DFT results

CsPbBr3 in Amm2
functional: HSE06@PBE
calculated band gap: 2.2 eV

Al4CuAu in I422, +2% uniaxial strain along [001], other dimensions held
functional: PW91
calculated band gap: 0.0 eV

In4Se3S in P3m1
functional: LDA
calculated band gap: 0.2 eV

Nb2TaC3 in Immm, -0.75% uniaxial strain along [001]
functional: PW91
calculated band gap: 0.0 eV

rock-salt lithium iodide, at 1 GPa
functional: HSE06@PBE
calculated band gap: 5.3 eV
experiment: LiI (Fm-3m) at ambient pressure: band gap 5.9 eV

ZnCo3N in Pm-3m
functional: GGA-PBEsol
calculated band gap: 0.0 eV

zinc metagermanate (ZnGeO3) in Ibam, on the lattice of ZnSiO3
functional: GGA-PBEsol
calculated band gap: 2.3 eV

WTiCP in P-6m2, +0.5% uniaxial strain along [0001]
functional: GGA-PBEsol
calculated band gap: 0.0 eV

yttrium oxytelluride (Y2O2Te) in I4/mmm, -1% biaxial strain in the (001) plane
functional: HSE06@PBE
calculated band gap: 1.7 eV

MoSTe in R3m
functional: LDA (VWN)
calculated band gap: 0.3 eV

C40 vanadium disilicide in P6222, +3% biaxial strain in the (0001) plane
functional: r²SCAN
calculated band gap: 0.0 eV
experiment: unstrained VSi2 (P6222): band gap 0 eV (a metal, no gap)

LiBiBr4, sheet, +1% biaxial strain in its plane
functional: GGA-PBEsol
calculated band gap: 2.4 eV

zinc silicon nitride (ZnSiN2) in P3m1, at 5 GPa
functional: GGA-PBE
calculated band gap: 1.0 eV

Al2GaSb3 in Imm2, -1% uniaxial strain along [010]
functional: AM05
calculated band gap: 0.7 eV

Sn2C3 in R3m
functional: rev-vdW-DF2
calculated band gap: 0.0 eV

GeSiO4 in C2, +1.5% uniaxial strain along [100]
functional: GGA-PBEsol
calculated band gap: 4.2 eV

15R-silicon carbide in R3m
functional: BLYP+D3(BJ)
calculated band gap: 2.3 eV
experiment: band gap 3.02 eV (15R)

NiCo2Fe in P4/mmm, -1% uniaxial strain along [100]
functional: LDA
calculated band gap: 0.0 eV

Mo4S6TeSe, two-dimensional (2D) nanosheet, +3% biaxial strain in its plane
functional: HSE06
calculated band gap: 1.6 eV

NbV2TaSi4 in Pmmm, on the lattice of TaZr2NbSi4
functional: GGA-PBE
calculated band gap: 0.0 eV

Hf2AgLaO6 in P4/mmm, at 8 GPa
functional: r²SCAN
calculated band gap: 2.1 eV

GST124 (GeSb2Te4), two-dimensional (2D) nanosheet
functional: GGA-PBE
calculated band gap: 0.7 eV

HfP2S6 in Fdd2
functional: r²SCAN
calculated band gap: 2.7 eV

zirconium oxysulfide (ZrOS) in P-4m2, at 10 GPa
functional: PBE0@PBE
calculated band gap: 4.1 eV